First-principles data

formula	case	theory	remark	result
aqueous complexation of [Ge(OH)$_4$] by H$_2$O$_2$ to produce [Ge(HO$_2$)(OH)$_3$(H$_2$O)]	ligand, in any protonation state: peroxide	PBE0-D3(BJ)/SMD//B3LYP-D4 with 12 explicit outer waters	not checked against measurements, and ωB97M-V/SMD's mean absolute error on binding constants is 1.8 log units	log K value for the reaction at 25 °C -3.4
conversion of [MoO$_2$(OH)$_2$(H$_2$O)] to [MoO$_2$(C$_6$H$_4$NO$_2$)(OH)(H$_2$O)] in water with uptake of C$_6$H$_5$NO$_2$ and release of H$_2$O	ligand, in any protonation state: picolinate	ωB97M-V/SMD//B3LYP-D4 with 12 explicit outer waters	not checked against measurements, and ωB97M-V/SMD's mean absolute error on binding constants is 1.8 log units; a structure keeps a stray imaginary mode	log K value for the reaction at 25 °C 6.9; standard-state reaction Gibbs free energy (25 °C) -39.1 kJ mol⁻¹
ligand exchange [TiOCl$_2$(H$_2$O)$_3$] + Cl⁻ + H⁺ ⇌ [TiCl$_3$(OH)(H$_2$O)$_2$] + H$_2$O in water	-	ωB97M-V/C-PCM//B3LYP-D4 with no outer waters and a literature proton hydration energy	not checked against measurements, and ωB97M-V/SMD's mean absolute error on binding constants is 8.1 log units; a structure keeps a stray imaginary mode	log K value for the reaction at 25 °C -1.4
the aqueous equilibrium [NbO(OH)4(H2O)]⁻ + C2H5NO2 ⇌ [NbO(C2H4NO2)(OH)3]⁻ + 2 H2O	ligand, in any protonation state: glycinate	ωB97M-V/SMD//B3LYP-D4 with 12 explicit outer waters	not checked against measurements, and ωB97M-V/SMD's mean absolute error on binding constants is 1.8 log units	log K value for the reaction at 25 °C 2.6; standard-state reaction Gibbs free energy (25 °C) -14.7 kJ mol⁻¹
the aqueous equilibrium [WO2(OH)2(H2O)2] + C4H6O5 ⇌ [WO(C4H4O5)(OH)2] + 3 H2O	ligand, in any protonation state: L-malate	r2SCAN-D4/SMD//B3LYP-D4 with 12 explicit outer waters	not checked against measurements, and ωB97M-V/SMD's mean absolute error on binding constants is 1.8 log units	log K value for the reaction at 25 °C 5.4
ligand-exchange equilibrium [MoO$_3$F(H$_2$O)]⁻ + HF ⇌ [MoO$_2$F$_2$(OH)]⁻ + H$_2$O in water	-	LC-ωPBE-D3(BJ)/SMD//B3LYP-D4 with no outer waters	not checked against measurements, and ωB97M-V/SMD's mean absolute error on binding constants is 8.1 log units	log K value for the reaction at 25 °C 6.6
aqueous-phase ligand substitution step [GeCl$_3$(OH)$_3$]²⁻ + H⁺ + Cl⁻ ⇄ [GeCl$_4$(OH)$_2$]²⁻ + H$_2$O	-	r2SCAN-D4/SMD//B3LYP-D4 with no outer waters and a literature proton hydration energy	not checked against measurements, and ωB97M-V/SMD's mean absolute error on binding constants is 8.1 log units	log K value for the reaction at 25 °C 7.1
ligand-exchange equilibrium [MoO$_2$F$_2$(OH)(H$_2$O)]⁻ + HF ⇌ [MoO$_2$F$_3$(H$_2$O)]⁻ + H$_2$O in water	-	PBE0-D3(BJ)/SMD//B3LYP-D4 with 12 explicit outer waters	not checked against measurements, and ωB97M-V/SMD's mean absolute error on binding constants is 1.8 log units	log K value for the reaction at 25 °C 4.5
addition of H⁺ and H$_2$PO$_2$⁻ to [Hf(OH)$_4$(H$_2$O)$_2$](aq) with loss of H$_2$O to produce [Hf(H$_2$PO$_2$)(OH)$_3$(H$_2$O)$_2$](aq)	ligand, in any protonation state: hypophosphite	ωB97M-V/C-PCM//B3LYP-D4 with no outer waters and a literature proton hydration energy	not checked against measurements, and ωB97M-V/SMD's mean absolute error on binding constants is 8.1 log units	log K value for the reaction at 25 °C 13.7
formation of [RuF4(H2O)2] and H2O from [RuF3(OH)(H2O)2] and HF in aqueous solution	-	LC-ωPBE-D3(BJ)/SMD//B3LYP-D4 with no outer waters	not checked against measurements, and ωB97M-V/SMD's mean absolute error on binding constants is 8.1 log units	log K value for the reaction at 25 °C 1.8
reaction of [Hf(OH)$_2$(H$_2$O)$_6$]²⁺ with C$_6$H$_8$O$_7$ in water to give [Hf(C$_6$H$_6$O$_7$)(H$_2$O)$_5$]²⁺ and 3 H$_2$O	ligand, in any protonation state: citrate	r2SCAN-D4/SMD//B3LYP-D4 with no outer waters	not checked against measurements, and ωB97M-V/SMD's mean absolute error on binding constants is 8.1 log units	log K value for the reaction at 25 °C 9.8
conversion of [WO$_2$(OH)$_2$(H$_2$O)$_2$] to [WO$_2$F(OH)(H$_2$O)$_2$] in water with uptake of HF and release of H$_2$O	-	r2SCAN-D4/SMD//B3LYP-D4 with 12 explicit outer waters	not checked against measurements, and ωB97M-V/SMD's mean absolute error on binding constants is 1.8 log units	log K value for the reaction at 25 °C 1.7
ligand-exchange equilibrium [GeF$_4$(OH)(H$_2$O)]⁻ + HF ⇌ [GeF$_5$(H$_2$O)]⁻ + H$_2$O in water	-	ωB97M-V/SMD//B3LYP-D4 with no outer waters	not checked against measurements, and ωB97M-V/SMD's mean absolute error on binding constants is 8.1 log units	log K value for the reaction at 25 °C 6.8; standard-state reaction Gibbs free energy (25 °C) -38.6 kJ mol⁻¹
the aqueous equilibrium [Si(C3H3O4)(OH)3] + C3H4O4 ⇌ [Si(C3H2O4)(C3H3O4)(OH)(H2O)2]	ligand, in any protonation state: malonate	r2SCAN-D4/SMD//B3LYP-D4 with no outer waters	not checked against measurements, and ωB97M-V/SMD's mean absolute error on binding constants is 8.1 log units	log K value for the reaction at 25 °C -8.7
[Ge(OH)$_6$]²⁻(aq) + C$_2$H$_5$NO$_2$(aq) ⇌ [Ge(C$_2$H$_4$NO$_2$)(OH)$_5$]²⁻(aq) + H$_2$O	ligand, in any protonation state: glycinate	ωB97M-V/SMD//B3LYP-D4 with 12 explicit outer waters plus a DLPNO-CCSD(T) correction found without them	not checked against measurements, and ωB97M-V/SMD's mean absolute error on binding constants is 1.8 log units	log K value for the reaction at 25 °C 2.1
aqueous equilibrium [TeO(OH)5]⁻ + C6H6O2 ⇌ [TeO(C6H4O2)(OH)3]⁻ + 2 H2O	ligand, in any protonation state: catecholate	LC-ωPBE-D3(BJ)/SMD//B3LYP-D4 with no outer waters	not checked against measurements, and ωB97M-V/SMD's mean absolute error on binding constants is 8.1 log units	log K value for the reaction at 25 °C 5.4